Calculated properties

## aqueous oxidation of the Si-H bond of Si(SiH3)3-H (a cluster model of silicon) by H2O2 with HF, one-step oxidation mechanism, with 3 additional explicit waters, etchant as a preformed complex at 1 M
ωB97M-V/C-PCM//B3LYP-D4 results
remark: this method missed its lab check; the change with temperature is unreliable; B3LYP-D4 and ωB97M-V disagree, so the saddle may be misplaced; probably too high, as this functional overestimates saddles with a long O-O bond
log10 of the pseudo-first-order Eyring rate constant per bond in s⁻¹ at 80 °C and 1 mol/L preassociated etchant: -13.5

## (NH2 + H)/AlN(10-10) at full coverage (one NH2 atop each surface Al, one H atop each surface N), band of the antisymmetric N-H stretch of hydrogen-bonded NH2 bonded to Al (one mode per cell) at the reacting site after the step N-H* + Hf(NMe2)4 → N-Hf(NMe2)3* + HNMe2, 0.9 nm² supercell
DFT-PBEsol results
remark: not checked against measurements; the product may have lower forms
out-of-plane IR intensity per cell: 7.3 km/mol

## gaseous Ru(dmae), name: (2-dimethylaminoethoxo)ruthenium
binary-encounter-Bethe (BEB) theory on Hartree-Fock orbitals with an ωB97M-V threshold results
remark: not checked against measurements; Hartree-Fock's electronic state may differ from DFT's; a ground state's spin is unsure
maximum total ionisation cross section by electron impact: 21.5 Å²
energy of the electron-impact ionisation cross-section maximum: 77 eV

## Rh-substituting P at the [001] symmetric tilt Σ5 (310) grain boundary in CsCl-type RhAl, Rh substitutional site, 1.6 Å off the boundary plane, 1 solute/0.84 nm²
DFT-r2SCAN results
remark: not checked against measurements
E_seg relative to a substitutional site in bulk RhAl (negative if bound): -1.18 eV

## an As dangling bond (backed by one As, one Ga and one In) near the interface of Al2O3 on As-terminated In0.5Ga0.5As(001), 1.3 Å into the In0.5Ga0.5As from interface 1, the upper As-terminated (001) face of In0.5Ga0.5As against Al2O3, total charge 0, reaction: As-H + HF → As-F + H2
r2SCAN+rVV10 results
remark: one path at one site in one model; an end point may not be fully relaxed; not checked against measurements
FS energy vs. lone neutral passivated center and HF(g): -0.04 eV
ΔE_rxn (separated reactants → separated products): -0.32 eV

## amorphous In-Zn oxide (In:Zn = 1:1), O atom (bonded to 3 In; to 4 In without the defect; 2.46 Å from the defect) at an O vacancy holding two H (charge +2; as one H on metal and a hydroxyl; the missing O was bonded to 4 In; nearest metals In at 2.0 Å, In at 2.1 Å, In at 2.4 Å, In at 2.6 Å and In at 3.5 Å)
LAK on r2SCAN geometries results
remark: such values missed their lab check; a learned potential made the glass
¹⁷O C_Q: 4.16 MHz

## bare C54 TiSi2(001) surface, reaction Hacac → acac* + H* (by O-H scission; Hacac = acetylacetone (enol)), cell footprint 1.57 nm², gas pressure set to 10 Pa
transition-state theory on r2SCAN+rVV10 results
remark: this method missed its lab check on sticking probabilities; assumes that the H is carried off; other bonds change too; the slab has a lower form
log10(r_net / s⁻¹) per site at 150 °C, competing reactions neglected: 3.4
log10(r_net / s⁻¹) per site at 250 °C, competing reactions neglected: 4.3
log10(r_net / s⁻¹) per site at 350 °C, competing reactions neglected: 4.3
log10(r_net / s⁻¹) per site at 450 °C, competing reactions neglected: 4.3

## hexagonal MoSi2, point defect Ti_i, at the chemical-potential limit giving the lowest formation energy, Δμ(Ti) = -1.24 eV (elemental reference)
r2SCAN with HSE06 band edges results
remark: an unsure finite-size correction; a lower state may be missing; the defect may not keep this charge in a larger cell; not checked against measurements
E_form at the VBM (q = +3): 8.42 eV

## bare α-Al2O3(0001), surface O atom (bonded to 2 Al, and to B of the adsorbate; 0.4 Å above the adsorbate-free surface's top heavy atom) beside intact adsorbed BCl3, coverage 0.73 per nm²
r2SCAN on r2SCAN+rVV10 geometries results
remark: at best metastable, as a reacted form is lower; a bond of the surface opens
atoms-in-molecules (AIM) charge on O in the ground state: -1.65 e
q_Bader(O) with the core hole (hole charge included): -0.96 e

## monoclinic Ga2O3, point defect Hf_Ga, octahedral Ga site, +1 charge state, free-carrier scattering neglected, defect concentration 1×10²⁰ cm⁻³
PBEsol (partly with r2SCAN force constants) + T-matrix and Boltzmann transport results
remark: the same calculation in r2SCAN missed its lab check on dopants that give free carriers; the defect's scattering is probably a little low
average defect scattering rate of 1.5 THz phonons from the force-constant difference alone: 0.66 ns⁻¹
average defect scattering rate of 2 THz phonons from the force-constant difference alone: 3.7 ns⁻¹
average defect scattering rate of 3 THz phonons from the force-constant difference alone: 44 ns⁻¹
average defect scattering rate of 4 THz phonons from the force-constant difference alone: 52 ns⁻¹
average defect scattering rate of 6 THz phonons from the force-constant difference alone: 33 ns⁻¹

## gas-phase reaction Si(NCO)4 + NH3 → Si(NCO)3(NH2) + HNCO
transition-state theory on ωB97M(2)//PBE0-D3(BJ) results
remark: not checked against measurements; the barrier from the reactants' complex may be much higher
log10 of the rate per molecule in s⁻¹ at a co-reactant partial pressure of 100 Pa and 200 °C: -9.3
log10 of the rate per molecule in s⁻¹ at a co-reactant partial pressure of 100 Pa and 300 °C: -7.3
log10 of the rate per molecule in s⁻¹ at a co-reactant partial pressure of 100 Pa and 400 °C: -6.0

## dissociative (e,2e) reaction of gas-phase RuO2Br2 leading to neutral RuO2Br and the Br⁺ ion
CCSD(T)//ωB97X-D3(BJ) results
remark: not checked against measurements; some of this molecule's thresholds have a large triples correction
Eth (thermochemical, 0 K): 13.59 eV

## gas-phase dissociation HfF4(SMe2)⁺ (in loosely held pieces) → HfF4⁺ + Me2S
ωB97M-V//ωB97X-D3(BJ) results
remark: not checked against measurements
ΔE_diss(0 K): 5.73 eV

## gas-phase electron-impact dissociative ionization BS + e⁻ → S⁺ + B + 2e⁻
PBE0-D3(BJ)//ωB97X-D3(BJ) results
remark: not checked against measurements
Eth (thermochemical, 0 K): 16.31 eV

## (2×2) phase of fcc-site O on Ir(111) at 1/4 ML coverage, C atom (in C4O4W; bonded to O and W, and to Ir of the surface) of reacted W(CO)6 (split into C4O4W (on Ir and O) and 2 × CO (on Ir)), coverage 0.98 × 10¹⁴ cm⁻²
r2SCAN on r2SCAN+rVV10 geometries results
remark: other products may be lower
atoms-in-molecules (AIM) charge on C in the ground state: 0.77 e
q_Bader(C) with the core hole (hole charge included): 0.09 e
increase in the adsorbate's Bader electron population with the core hole (an overestimate of the charge transfer): 1.01

## gas-phase reaction P(iBu)3 → PH(iBu)2 + Me2C=CH2
PBE0-D3(BJ) results
remark: not checked against measurements
enthalpy of activation at 298 K (one step): 290.3 kJ/mol
one-step activation entropy at 298 K and 1 bar: 4 J/(mol K)

## W(110) (clean surface), Cl atom (bonded to 3 W of the surface) of reacted SiMe3Cl (split into C3H9Si (on W) and Cl (on W)), coverage 0.88 × 10¹⁴ cm⁻²
PBEsol ΔSCF on r2SCAN+rVV10 geometries results
remark: its lab check passed, but had no case like this; other products may be lower
Fermi-referenced Cl 2p3/2 XPS binding energy calibrated to a single measured peak: 199.70 eV

## acetic acid adsorbed on bare bixbyite In2O3(111), adsorbed as the whole molecule, 0.56 per square nanometre
r2SCAN+rVV10 results
remark: at best metastable, as a reacted form is lower in r2SCAN+rVV10
E_def,surf: 0.64 eV
deformation energy of the adsorbate: 1.94 eV
interaction energy of the deformed adsorbate and surface: -3.70 eV
Ec^nl contribution to E_ads: -0.31 eV

## gaseous GeCl2(NEt2), name: dichloro(diethylamido)germanium
ωB97M-V//ωB97X-D3(BJ) results
N 2p weight in the excess-electron MO of the relaxed anion: 70 %
C 2p weight in the excess-electron MO of the relaxed anion: 9 %
H 1s weight in the excess-electron MO of the relaxed anion: 7 %
Cl 3p weight in the excess-electron MO of the relaxed anion: 7 %
rms radius of the anion orbital holding the extra electron after geometry relaxation: 1.7 angstrom

## 2-atom Co cluster on chlorinated monoclinic HfO2(-111), with 2.3 terminal Cl and 6.9 bridging Cl per nm², lowest-energy structure found, surface reactions included
r2SCAN+rVV10 results
remark: this method missed its lab check; it reacts with the surface, and a lower structure may well be missing
energy per atom to break the cluster up completely into isolated adatoms on the surface: 0.50 eV
mean adsorption energy per atom relative to free atoms (positive = exothermic): 2.97 eV

## SiH(NMe2)3 adsorbed on bare Cu2O(111), coverage 0.81 per nm², intact
r2SCAN+rVV10 results
remark: not checked against measurements; at best metastable, as a reacted form is lower in r2SCAN+rVV10
ΔE_ads (negative means binding): -1.72 eV

## amorphous 1:3:6 indium-gallium-zinc oxide, O atom (neighbours Ga at 1.83 Å (which has 4 O), Ga at 1.85 Å (4 O), Ga at 2.05 Å (6 O)), sample 3, generated by quenching, no defect introduced, smeared by 1 eV, energy axis anchored to the peak position measured for ZnO
r2SCAN with half a core hole results
remark: such values missed their lab check; a learned potential made the glass
E_onset (O K-edge, σ = 0.25 Mb): 532.61 eV
centre of gravity of the oxygen K-edge X-ray absorption spectrum over 528–548 eV: 539.16 eV
location of the 1st of 3 maxima in the O K-edge absorption cross-section: 535.5 eV
O K-edge absorption peak energy (2nd of 3 peaks): 540.0 eV
energy of the 3rd of 3 absorption maxima at the oxygen K edge: 546.4 eV

## trisilylamine adsorbed on bare Si(100), with buckled dimers (p(2×2)), coverage 0.85 per nm², reacted: split into Si3NH8 (on Si) and H (on Si), 1 Si-H bond opened
HSE06-D3//r2SCAN+rVV10 results
remark: the same calculation in r2SCAN+rVV10 missed its lab check; other products may be lower
ΔE_ads, reactive, from the gas phase (exothermic < 0): -2.98 eV

## Ge(110) surface with its remaining dangling bonds terminated by H, reaction SiH2I2(g) → SiH2I* + I* (dissociative adsorption) at two bonded surface atoms (bare Ge and bare Ge), surface cell area 1.36 nm²
RPBE//r2SCAN+rVV10 results
remark: r2SCAN+rVV10 missed its lab check on barriers
activation barrier from the adsorbed state: 0.23 eV
TS energy vs. separated reactants: 0.44 eV
barrier for the reverse reaction: 1.20 eV
overall reaction barrier, maximum energy rise from any state to a subsequent state: 0.44 eV

## amorphous Ga-Zn oxide (Ga:Zn = 1:2), Ga atom (neighbours O at 1.87, 1.92 and 2.02 Å; H at 1.55 Å; nearest metal Zn at 2.82 Å; 1.55 Å from the defect) at an O vacancy holding one H (charge +1; as H on metal; the missing O was bonded to 2 Ga and 1 Zn; nearest metals Ga at 1.7 Å, Zn at 2.9 Å, Ga at 3.0 Å, Zn at 3.4 Å and Zn at 3.4 Å)
HSE06 on r2SCAN geometries results
remark: such values missed their lab check; a learned potential made the glass
⁷¹Ga NMR quadrupolar coupling parameter C_Q: -35.9 MHz
asymmetry parameter of the nuclear quadrupole interaction: 0.64

## ordered In0.75Al0.25As (space group P-43m, No. 215), point defect Co_i, alloy with an ordered atomic arrangement
r2SCAN+rVV10 with HSE06 band edges results
remark: a lower state may be missing; spin-orbit coupling matters here, and is left out; less sure for a partly filled d or f shell; a charge may not be stable
trap level Et − Ev (2+/1+): 0.20 eV
trap depth Ec − Et (2+/1+): 0.84 eV

## gas-phase reaction WFCl5 → WCl5 + F
ωB97M(2)//PBE0-D3(BJ) results
remark: spin-orbit coupling is treated only roughly
bond dissociation enthalpy at 298 K: 362.6 kJ/mol

## the aqueous cleavage of the Si-O bond of SiF3-OGe(OH)3 (a cluster model of SiGe's oxide) by acid hydrolysis with H3O⁺, 3 further explicit waters, etchant at 1 mol/L, associative path
r2SCAN-D4/SMD//B3LYP-D4 results
remark: this method missed its lab check; in ωB97M-V/SMD it lies below a neighboring minimum, so is no barrier from that side; probably too high, as the hydronium must stay beside the bond
Gibbs free energy of TS3 (H transfer) relative to the separated reactants at 25 °C: 40.0 kJ/mol

## first transition state for Si-O bond breaking in aqueous etching of SiO2 (cluster model Si(OSiH3)(OH)2-OSiH3, H2O attack assisted by H3PO4), 3 further explicit waters, etchant at 1 mol/L, associative path; at this point: Si-O forms and H transfer
ωB97M-V/SMD//B3LYP-D4 results
WBI of the Si–O bond to the leaving group: 0.57
q_IAO(central Si): 1.88 e
charge of the departing O atom in the intrinsic atomic orbital basis: -1.00 e
Si-O Wiberg bond order (forming bond): 0.32

## zinc-blende AlAs (space group F-43m, No. 216), V_As–H_i pair, Cs-symmetric defect, net charge -2
RPBE at r2SCAN's lattice results
shortest H–Al bond length at the defect (64-site supercell, single k-point): 1.634 angstrom

## the fourth transition state in the aqueous cleavage of the Si-N bond of Si(NH2)F2-NHSiH3 (a cluster model of silicon nitride) by H3PO4, 3 further explicit waters, etchant at 1 mol/L, associative path; at this point: 2 H transfers
B3LYP-D4/C-PCM results
Si–N distance to the leaving group: 1.940 angstrom
imaginary frequency magnitude: 524 1/cm

## pristine TiN(100), full inhibitor layer of dichlorodimethylsilane (bound by SiMe2Cl2 → SiC2H6Cl* + Cl*), 1.7 molecules per nm² in a 1.78 nm² surface cell
RPBE//r2SCAN+rVV10 results
remark: r2SCAN+rVV10 missed its lab check on layers' densities and losses; its electronic state is in doubt
mean ΔEr per molecule: 0.17 eV
ΔE_rxn for re-adsorbing the most weakly bound molecule: 0.39 eV